Computed values

| compound | symmetry | system | theory | result |
|---|---|---|---|---|
| Ba2Au3 | R-3m | - | HSE06 | bulk modulus B_0 33 GPa |
| Lu3SeS2 | No. 164 | - | HSE06 | mean density of states in a window of roughly ±0.2 eV centred on E_F 0.395 states/eV per atom |
| cristobalite-type PNO | No. 24 | - | PBEsol | Hill shear modulus 52.99 GPa; Young's modulus (Voigt–Reuss–Hill average) 117.0 GPa; isotropic Poisson ratio (VRH) 0.104; polycrystalline longitudinal sound velocity 6.694 km/s; shear sound speed (polycrystalline) 4.449 km/s |
| Ni6HfAl | P-6m2 | - | r2SCAN | calculated band gap 0.00 eV |
| ZrNb4 | No. 12 | on the lattice of TiNb4 | r2SCAN | mean density of states in a window of roughly ±0.2 eV centred on E_F 1.432 states/eV per atom |
| GaVO4 | No. 13 | - | PBEsol+DMFT | maximum PM-phase persistent d-shell moment 0.038 μB; highest instantaneous on-site magnetic moment of the d electrons 1.443 μB |
| BaMgZnGa2 | No. 22 | - | WC | calculated band gap 0.00 eV |
| V3Mo | No. 225 | - | LDA | mean density of states in a window of roughly ±0.2 eV centred on E_F 1.343 states/eV per atom; mean carrier speed at the Fermi energy 4.413 10⁵ m/s |